Simulation summary

[DFT (r2SCAN)] interstitial N at the Σ3 (112)[1-10] symmetric tilt grain boundary in CsCl-type NiAl, 1.24 solute atoms per nm²: nearest-neighbour N–Ni spacing (minimum) = 1.89 Å, nearest-neighbour N–Al spacing (minimum) = 1.90 Å, expansion normal to the boundary relative to the clean boundary = 0.04 Å